First-principles data

We ran RPBE on rescaled r²SCAN geometries on a free-standing (0001) slab, 0.8 nm thick, of MoP (space group P-6m2) (5 atomic layers, both faces Mo-terminated, with 5.5 F atoms/nm² adsorbed in an ordered layer on the top face, 300 K, current along [11-20]) (remark: not checked against measurements; for the clean film: functionals differ widely on its moments) and found that its ratio to the clean film's ballistic conductance (along the same crystal direction) is 0.661.
When a free-standing 0.72 nm thick (0001) film of TaN (space group P-6m2) (5 atomic layers, both faces Ta-terminated, with 6.7 N atoms/nm² adsorbed in an ordered layer on the top face, 300 K, current along [11-20]) is calculated with PBEsol on rescaled r²SCAN geometries (remark: not checked against measurements; for the clean film: functionals differ widely on its moments), the ratio to the clean film's ballistic conductance (along the same crystal direction) is 0.885.
We ran PBEsol on rescaled r²SCAN geometries on a free-standing (001) slab, 0.84 nm thick, of NiSi (space group Pnma) (12 atomic layers, both faces Si-terminated and cut 0.59 Å above the next Ni layer, with 5.9 N atoms/nm² adsorbed in an ordered layer on the top face, 300 K, current along [100]) (remark: not checked against measurements; for the clean film: a slightly lower magnetic state may exist) and found that its ratio to the clean film's ballistic conductance (along the same crystal direction) is 0.872.
We ran r2SCAN meta-GGA on a free-standing (111) slab, 1.76 nm thick, of Rh (space group Fm-3m) (8 atomic layers, with 8 O atoms/nm² adsorbed in an ordered layer on the top face, 300 K, current along [10-1]) (remark: not checked against measurements; magnetic here, unlike the bulk, perhaps spuriously; functionals differ widely on its moments; for the clean film: the relaxation wasn't fully converged; for the clean film: its moments are unsure) and found that its ratio to the clean film's ballistic conductance (along the same crystal direction) is 0.835.
We ran r2SCAN meta-GGA on a free-standing (001) slab, 0.59 nm thick, of NbAs (space group I4_1md) (4 atomic layers, unlike faces with the top one Nb-terminated, with 8.3 O atoms/nm² adsorbed in an ordered layer on the top face, 300 K, current along the more conductive in-plane <100> axis) (remark: not checked against measurements; for the clean film: magnetic here, unlike the bulk, perhaps spuriously) and found that its ratio to the clean film's ballistic conductance (along the same crystal direction) is 1.31.
We ran r2SCAN meta-GGA on a free-standing (100) slab, 1.1 nm thick, of Mo (space group Im-3m) (7 atomic layers, with 10.1 Cl atoms/nm² adsorbed in an ordered layer on the top face, 300 K, current along [001]) (remark: not checked against measurements; its moments are unsure; the adsorbed atoms are so close that they probably repel and overlap; a lower magnetic state may have been missed; for the clean film: magnetic here, unlike the bulk, perhaps spuriously; for the clean film: functionals differ widely on its moments) and found that its ratio to the clean film's ballistic conductance (along the same crystal direction) is 0.994.
When a free-standing (111) slab, 0.71 nm thick, of Al3Sc (space group Pm-3m) (3 atomic layers, with 3.5 F atoms/nm² adsorbed in an ordered layer on the top face, 300 K, current along [1-21]) is calculated with r2SCAN meta-GGA (remark: not checked against measurements; for the clean film: very sensitive to the Fermi level), the ratio to the clean film's ballistic conductance (along the same crystal direction) is 0.870.
When a free-standing (110) slab, 1.9 nm thick, of RuAl (space group Pm-3m) (9 atomic layers, with 7.9 H atoms/nm² adsorbed in an ordered layer on the top face, 300 K, current along [001]) is calculated with RPBE on rescaled r²SCAN geometries (remark: not checked against measurements; a slightly lower magnetic state may exist; for the clean film: functionals differ widely on its moments), the ratio to the clean film's ballistic conductance (along the same crystal direction) is 0.939.
We ran PBEsol on rescaled r²SCAN geometries on a free-standing (100) slab, 0.72 nm thick, of NiAl (space group Pm-3m) (5 atomic layers, both faces Al-terminated, with 6.1 N atoms/nm² adsorbed in an ordered layer on the top face, 300 K, current along [011]) (remark: not checked against measurements; for the clean film: a slightly lower magnetic state may exist) and found that its ratio to the clean film's ballistic conductance (along the same crystal direction) is 0.648.
We ran r2SCAN meta-GGA on a free-standing (111) slab, 1.11 nm thick, of Ir (space group Fm-3m) (5 atomic layers, with 7.8 O atoms/nm² adsorbed in an ordered layer on the top face, 300 K, current along [10-1]) (remark: not checked against measurements; for the clean film: its moments are unsure) and found that its ratio to the clean film's ballistic conductance (along the same crystal direction) is 0.827.
When a free-standing (001) slab, 1.07 nm thick, of TiSi2 (space group Fddd) (with a the shortest axis and c the longest, 5 atomic layers, with 5.1 H atoms/nm² adsorbed in an ordered layer on the top face, 300 K, current along [100]) is calculated with r2SCAN meta-GGA (remark: not checked against measurements; for the clean film: magnetic here, unlike the bulk, perhaps spuriously; for the clean film: functionals differ widely on its moments), the ratio to the clean film's ballistic conductance (along the same crystal direction) is 0.937.
When a free-standing 0.62 nm thick (111) film of NiSi2 (space group Fm-3m) (6 atomic layers, both faces Si-terminated and cut 0.78 Å above the next Ni layer, with 8 N atoms/nm² adsorbed in an ordered layer on the top face, 300 K, current along [1-21]) is calculated with PBEsol on rescaled r²SCAN geometries (remark: not checked against measurements; for the clean film: a slightly lower magnetic state may exist), the ratio to the clean film's ballistic conductance (along the same crystal direction) is 0.840.
We ran PBEsol on rescaled r²SCAN geometries on a free-standing (001) slab, 0.78 nm thick, of MoSi2 (space group I4/mmm) (6 atomic layers, both faces Si-terminated and cut 1.29 Å above the next Mo layer, with 9.7 Cl atoms/nm² adsorbed in an ordered layer on the top face, 300 K, current along [010]) (remark: not checked against measurements; the adsorbed atoms are so close that they probably repel and overlap; for the clean film: very sensitive to the Fermi level) and found that its ratio to the clean film's ballistic conductance (along the same crystal direction) is 1.54.